First-principles data

Task: estimate the HSE06 ΔSCF on r2SCAN+rVV10 geometries result for a surface Hf atom (bonded to 7 O; 2.6 Å below the adsorbate-free surface's top heavy atom) beside intact adsorbed Hf(NMe2)4 on amorphous HfO2 with a surface OH density of 6.7 nm⁻² (0.84 nm⁻² coverage) (remark: its lab check passed, but had no case like this; one small patch, and a learned potential made the glass; at best metastable, as a reacted form is lower; a bond of the surface opens; less sure for a transition metal in a compound).
Answer: core-level Hf 4f7/2 binding-energy shift (relative to the substrate's own line) 0.64 eV